Computed values

Q: What does r2SCAN+rVV10 give for a (101)-oriented surface of Cu₂GaAlTe₄ (I4̄2m) (a half-occupied layer of Ga termination above Te)?
A: The E_vac − EF is 5.18 eV.

Q: What does DFT-HSE06 give for a C atom occupying a P lattice site (CP) in CdIn₄P₄Se (R3m) (site 3a at 0 0 0.25)?
A: The acceptor ionization energy (0/−1) is 0.06 eV and the charge-state transition level (0/−1) under the CBM is 1.19 eV.

Q: What does DFT-r2SCAN give for the (31-1) surface of Sr2InTaO6 (C2/m) (ending in O over O and O)?
A: The surface energy γ is 1.33 J/m2.

Q: What does DFT-r2SCAN give for the (100) surface of Sr2InAlS5 (Cmc21) (ending in Sr2InAlS5 over Sr2InAlS5, from the bulk band edges)?
A: The electron affinity is 3.05 eV.